First-principles data

## polar orthorhombic (Pca21) ZrO2 with Sb on 18.8% of the cation sites and compensating vacancies on 4.69% of the O sites, stress-free, one quasi-random Zr26Sb6O61 cell
DFT (r2SCAN) results
remark: not checked against measurements; uncertain, as one strain is very soft
Hill bulk modulus: 149 GPa
Hill shear modulus: 76 GPa

## gaseous Ta(OMe)⁺, quartet, cation of: methoxotantalum
PBE0-D3(BJ)//ωB97X-D3(BJ) results
remark: the doublet is spin-contaminated, so the true gap may differ much; a ground state's spin is unsure
electronic energy of the doublet relative to the quartet: 0.29 eV

## (110) face of bare tungsten, ordered monolayer of the phosphonic acid C12H11O3P (R-PO(OH)2 → RPO3H* + ½ H2, R = biphenyl-4-yl)
optB88-vdW on rev-vdW-DF2 geometries results
remark: this kind of calculation missed its lab check
packing density with the lowest energy per molecule (out of 3.54, 4.04 and 4.72): 4.72 molecules/nm²

## wurtzite AlN alloyed with Y at 33.3% of the cation sites, (0001)-oriented film at -2% biaxial strain, single Al32Y16N48 special quasirandom structure, monodomain
DFT (PBEsol) results
remark: not checked against measurements
piezoelectric constant e33: 1.72 C/m²
piezoelectric constant e31: -0.90 C/m²
piezoelectric constant e15: -0.63 C/m²
piezoelectric constant e31,f of a clamped film: -1.82 C/m²

## splitting of Al(CH3)Br* into co-products AlBr* and CH3* on the (111) face of molybdenum
harmonic transition-state theory on RPBE//rev-vdW-DF2 results
log10 of the forward rate constant in s⁻¹ (200 °C): 10.0
log10 of the forward rate constant in s⁻¹ (300 °C): 10.6
log10 of the forward rate constant in s⁻¹ (400 °C): 11.0
log10 of the backward rate constant in s⁻¹ (300 °C, per site at unit coverages): 10.4

## low-cristobalite SiO2(101) with surface chlorine at an areal density of 4.9 nm⁻², surface Si atom (bonded to 3 O and Cl; 2.4 Å below the surface's top heavy atom; one of 4 alike)
r²SCAN ΔSCF on r²SCAN+rVV10 geometries results
remark: its lab check passed, but had no case like this
core-level Si 2p3/2 binding energy (from the vacuum level, calibrated to one measured line): 109.21 eV
core-level Si 2p3/2 binding-energy shift (relative to the substrate's own line): 0.17 eV
initial-state part of the Si 2p3/2 shift (relative to the substrate's own line): 0.24 eV
final-state (screening) part of the Si 2p3/2 shift (relative to the substrate's own line): -0.07 eV

## 2H-tungsten diselenide [P6_3/mmc], N_Se–O_Se pair, 2H polytype, at the measured lattice, charge -1, atom: O with 3 W at 2.09 Å and 1 N at 2.40 Å, part of the defect
HSE06 ΔSCF on r²SCAN geometries results
remark: such values missed their lab check
core-level O 1s binding-energy shift (relative to O on Se's site at charge 0): -0.75 eV

## 2H-molybdenum ditelluride, Si_Te
DD-RSH-CAM results
highest stable charge: 0.00 e

## amorphous InGaZnO4 (cooled at 270 K/ps), O atom (bonded to 1 Ga and 3 Zn; 2.50 Å from the defect) at interstitial H (charge +1; as a hydroxyl; nearest metals Ga at 2.5 Å, Ga at 2.6 Å, Ga at 2.7 Å, In at 2.8 Å and Zn at 2.8 Å)
DFT (r2SCAN) results
remark: such values missed their lab check; a learned potential made the glass
quadrupole coupling C_Q of ¹⁷O: 5.10 MHz
field-gradient asymmetry η: 0.49

## VN/o-HfO2/VN stack in short circuit ((001)-oriented Pca2_1 film, N-terminated (111) electrodes), film thickness 8 cation planes, misfit strain taken up by rock-salt VN, sharp interfaces, no domain walls, P measured from cubic fluorite
LDA on r²SCAN+rVV10 geometries results
remark: the same calculation in HSE06 missed its lab check; an electrode reconstructed
electron barrier (interface that the polarization points away from): 2.20 eV
electron barrier (interface that the polarization points toward): 3.61 eV
hole barrier (interface that the polarization points away from): 2.21 eV
hole barrier (interface that the polarization points toward): 0.80 eV

## Ru self-adatom on Ru(0001) with 25 at.% Al in the outermost layer
r²SCAN+rVV10 results
remark: not checked against measurements; functionals disagree on its spin; the slab's magnetism may be an artefact; the added element's arrangement is assumed
hopping diffusion barrier in the easiest direction: 0.601 eV

## cristobalite-like germanium diselenide [I-42d], Hf_Ge
r²SCAN+rVV10 with HSE06 band edges results
remark: spin-orbit coupling matters here, and is left out; less sure for a partly filled d or f shell
transition level above valence band (0/-2): 1.73 eV
transition level below conduction band (0/-2): 0.64 eV